First-principles data

monoclinic RbAcMnSe3 [P2_1/m]
functional: r²SCAN+rVV10
formation energy from the elements: -1.7 eV per atom

monoclinic PaRuGa2 [P2_1/m]
functional: DFT-r2SCAN
formation energy from the elements: -0.6 eV per atom

hexagonal Ir6Ga3Sn2B2 [P-62m]
functional: DFT-r2SCAN
formation energy from the elements: -0.4 eV per atom

cubic W4Fe2C [Fd-3m]
functional: DFT-r2SCAN
formation energy from the elements: 0.1 eV per atom

cubic Sc6Ga2C [Fm-3m]
functional: DFT-r2SCAN
formation energy from the elements: -0.6 eV per atom

ZrCoGa [P-62m]
functional: DFT-r2SCAN
formation energy from the elements: -0.5 eV per atom

tetragonal EuRh2GeSi [I4mm]
functional: DFT-r2SCAN
formation energy from the elements: -1.0 eV per atom

hexagonal AcPd3Au2 [P6/mmm]
functional: DFT-r2SCAN
formation energy from the elements: -0.7 eV per atom

tetragonal La2Cu3Ga5 [P-4m2]
functional: DFT-r2SCAN
formation energy from the elements: -0.5 eV per atom

tetragonal SrNiGa [P4/nmm]
functional: DFT-r2SCAN
formation energy from the elements: -0.4 eV per atom

monoclinic K2PaTiTe4 [P2/m]
functional: r²SCAN+rVV10
formation energy from the elements: -1.1 eV per atom

tetragonal BiTh4Te3 [P4/mmm]
functional: r²SCAN+rVV10
formation energy from the elements: -1.1 eV per atom

monoclinic La6IrCl11 [C2/m]
functional: r²SCAN+rVV10
formation energy from the elements: -2.5 eV per atom

CaZrAs2 [R-3m]
functional: DFT-r2SCAN
formation energy from the elements: -1.4 eV per atom

Cu6Zn5Ga [Cmmm]
functional: DFT-r2SCAN
formation energy from the elements: -0.1 eV per atom

monoclinic RbCuMoBr6 [C2]
functional: r²SCAN+U+rVV10
formation energy from the elements: -0.9 eV per atom

monoclinic CsW2O2F9 [P2/c]
functional: DFT-r2SCAN
formation energy from the elements: -2.9 eV per atom

tetragonal Ta3WMn2 [P4/mmm]
functional: DFT-r2SCAN
formation energy from the elements: -0.1 eV per atom

hexagonal La3AuGa3Ge2 [P-62m]
functional: DFT-r2SCAN
formation energy from the elements: -0.7 eV per atom

monoclinic AuSn4SeS2 [P2/m]
functional: DFT-r2SCAN
formation energy from the elements: -0.3 eV per atom

monoclinic Ta2Cr4Al3C3 [C2/c]
functional: DFT-r2SCAN
formation energy from the elements: -0.3 eV per atom

triclinic PbIrCl6 [P-1]
functional: r²SCAN+rVV10
formation energy from the elements: -1.0 eV per atom

Y3Ni3Zn8 [Immm]
functional: DFT-r2SCAN
formation energy from the elements: -0.4 eV per atom

tetragonal Sc2Ni2Rh4B [I4/mmm]
functional: DFT-r2SCAN
formation energy from the elements: -0.7 eV per atom

rhombohedral KBiIn2Cl6 [R3]
functional: r²SCAN+rVV10
formation energy from the elements: -1.3 eV per atom

tetragonal Sc9ZrAl2 [P4/mmm]
functional: DFT-r2SCAN
formation energy from the elements: -0.1 eV per atom

cubic Ba3AlO [Pm-3m]
functional: r²SCAN+rVV10
formation energy from the elements: -1.2 eV per atom

orthorhombic HfZrCo [Ima2]
functional: DFT-r2SCAN
formation energy from the elements: -0.2 eV per atom

monoclinic K3SmEr2O6 [C2/m]
functional: DFT-r2SCAN
formation energy from the elements: -3.0 eV per atom

Ba2InPaO6 [Fm-3m]
functional: DFT-r2SCAN
formation energy from the elements: -3.1 eV per atom

orthorhombic LaZnAl [Imma]
functional: DFT-r2SCAN
formation energy from the elements: -0.5 eV per atom

tetragonal LaMgCdGe2 [I-4m2]
functional: DFT-r2SCAN
formation energy from the elements: -0.6 eV per atom